[rev-vdW-DF2//r2SCAN+rVV10] a-HfO2 with an OH site density of 6.7 sites/nm², tris(methylcyclopentadienyl)yttrium adsorbed on a full inhibitor layer of aniline (bound by aniline + OH* → C6H6N* + H2O; 4.2 per nm²), less one molecule per cell,, 1.19 nm² supercell (remark: not checked against measurements; one patch of a glass that a learned potential made): ΔE_ads for the molecularly adsorbed state (negative = stable) = -0.84 eV
[transition-state theory on rev-vdW-DF2//r2SCAN+rVV10] α-cristobalite SiO2(101) with a surface OCH3 density of 4.9 nm⁻², reaction Ru(tmm)(CO)3 → Ru(tmm)(CO)2* + CO (Ru(tmm)(CO)3 = tricarbonyl(trimethylenemethane)ruthenium), 10 Pa gas pressure, 1.63 nm² cell (remark: this method missed its lab check on sticking probabilities): E_a(from adsorbed state, 250 °C) in the Arrhenius rate law = 1.86 eV, log10[k(250 °C)/s⁻¹] for the adsorbed precursor state reacting = -5.1, log10(k_rev/s⁻¹) at 250 °C = 9.3, log10 of the reaction probability per surface collision at 250 °C = -19.0